isolated slab with 6 metal-atom layers built from bulk ferroelectric Pca21 HfO₂ in the (100) orientation, polar axis c, 1×2 cell, bare, doped with 1 Be for Hf and 1 O vacancy per 51 Å² cell, dopants in the second cation layer by r²SCAN+rVV10 (remark: not checked against measurements) → mean effective coordination number of Be 3.9, mean bond length of Be 1.672 Å, mean Bader charge of Be 1.74 e, shortest distance from Be to O vacancy 2.79 Å, mean change in the bond vectors far from the dopants 0.16 Å
near-interfacial V_O in an amorphous SiO₂/InGaZnO₄ bilayer, both layers amorphous, 0.7 Å into the amorphous InGaZnO4 from interface 2 by HISS (remark: one site in one model; one charge is only metastable; the glass itself may hold the carrier; includes a wider rearrangement of the stack; an unsure charge correction; a lower structure may be missing; the same calculation in HSE06 missed its lab check) → transition level above valence band of amorphous InGaZnO4 (+2/+1) 4.13 eV, transition level above valence band of amorphous InGaZnO4 (+2/0) 3.91 eV